First-principles data

RuO₂ (No. 136), cleavage along the (110) plane, tetragonal rutile crystal structure by DFT-r2SCAN (remark: this method missed its lab check; leaves out plastic flow and lattice trapping) -> ideally brittle (Griffith) mode I toughness, minimised over crack front orientation 0.80 MPa m^0.5, ideally brittle (Griffith) mode I toughness, maximised over crack front orientation 1.08 MPa m^0.5